Simulation summary

Y4Ru3Rh (P4/mmm); r2SCAN meta-GGA; formation energy per atom -0.45 eV per atom
Ir2La3Sn7 (Cmmm, no. 65); r2SCAN meta-GGA; formation energy per atom -0.71 eV per atom
BaIn3Rh (Pnma, no. 62); r2SCAN meta-GGA; formation energy per atom -0.54 eV per atom
FeGe2Sc (Pbam, no. 55); r2SCAN meta-GGA; formation energy per atom -0.48 eV per atom
Cl6HfPb (P-31c, no. 163); r2SCAN+rVV10; formation energy per atom -1.89 eV per atom
Ca3InPd3 (Cmcm, no. 63); r2SCAN meta-GGA; formation energy per atom -0.72 eV per atom
EuGeKSe4 (P2_1/m, no. 11); r2SCAN+rVV10; formation energy per atom -1.20 eV per atom
Ti2FeNiPd2Al2 (P-4m2); r2SCAN meta-GGA; formation energy per atom -0.61 eV per atom